Simulation summary

1. a-InGaZnO₄ (low density, 5.24 g/cc), Zn atom (neighbours O at 1.87, 1.91 and 1.99 Å; H at 1.74 Å; nearest metal Ga at 2.84 Å; 1.74 Å from the defect) at interstitial H (charge 0; as H on metal; nearest metals Zn at 1.7 Å, Zn at 1.8 Å, In at 3.0 Å, Zn at 3.1 Å and Ga at 3.5 Å): LAK on r2SCAN geometries (remark: a learned potential made the glass; the structure isn't a minimum in HSE06; the isotropic part lacks core polarization; this form is never the stable one in HSE06) A_iso(⁶⁷Zn) -19.3 MHz, zinc-67 principal hyperfine parameter A of smallest magnitude 5.1 MHz, ⁶⁷Zn hyperfine tensor eigenvalue of second-largest magnitude -27.0 MHz, ⁶⁷Zn hyperfine principal value (largest in magnitude) -36.1 MHz